Simulation summary

Crystal & Symmetry & Theory & Result \\
\hline
LaYSiSe & R3m & HSE06 & theoretical band gap 0.00 eV \\
In4As2PSb & I-4 & r²SCAN+D4 & volume per atom 29.0 Å3/atom \\